Computed values

Task: estimate the r2SCAN+D3(BJ) result for InB5N6 in P-62m (at 4 GPa) (remark: doubtful).
Answer: hole mass (harmonic mean over directions) 0.729 m_e

Q: What does DFT (r2SCAN) give for AgSeTe2 in I4/mmm (uniaxial [001] strain of -3%)?
A: The mean transverse strain is 1.019 %.

Q: What does MACE-MPA-0 (machine-learned potential) give for AlInPSb in P3m1?
A: The shear modulus (Hill average) is 21.63 GPa, the Young's modulus (Hill average) is 57.81 GPa, the elastic constant C11 is 83.50 GPa, the elastic constant C12 is 46.96 GPa, the elastic constant C13 is 39.87 GPa and the elastic constant C33 is 111.6 GPa.

Q: What does DFT-PBE give for Mg2ZnO3 (magnesium zinc oxide) in Immm ((010) in-plane biaxial strain of +2%)?
A: The lowest optical phonon at the zone centre (negative if imaginary) is 117.4 cm⁻¹ and the mean electronic relative permittivity is 3.874.

Task: estimate the DFT-PBEsol result for Pb2HfTiO6 in Pmm2 (remark: doubtful).
Answer: mean electron mass 1.02 m_e

Task: estimate the DFT-PBEsol result for O2Si in Cc (+3.6% [100]/[010] shear strain).
Answer: computed band gap 5.61 eV
In experiments on unstrained O2Si (amorphous, fused silica), the band gap is 9.0 eV (298 K).

Q: What does PET-OMat-S (machine-learned potential) give for MnFePd2 in Pmmm?
A: The volume is 12.9 Å³/atom.

Q: What does PBE+D3(BJ) give for SnPtSe4 (tin platinum selenide) in P-3m1?
A: The density is 7.737 g/cm³, the mean distance to the nearest neighbour is 2.631 Å, the lattice constant a is 3.812 Å, the lattice constant c is 10.74 Å and the mean distance from the Sn site to its 6 nearest neighbours is 2.726 Å.

Task: estimate the MACE-MPA-0 (machine-learned potential) result for intermetallic Fe2PtNi in P4mm.
Answer: shear modulus (Hill average) 89.89 GPa, Young's modulus (Hill average) 234.9 GPa, elastic constant C11 333.2 GPa, elastic constant C12 83.69 GPa, elastic constant C13 169.1 GPa and elastic constant C33 323.5 GPa

Task: estimate the DFT-PBE result for a sheet of MoTe2 (remark: doubtful).
Answer: density of states within about 0.2 eV of the Fermi level 0.210 states/eV per atom

Q: What does hybrid DFT (HSE06) give for Hf2O8SiZr in I-4m2?
A: The computed band gap is 5.94 eV.

Task: estimate the DFT (LDA) result for AsB3GaN3 in Cm (3 GPa).
Answer: volume 10.9 Å³/atom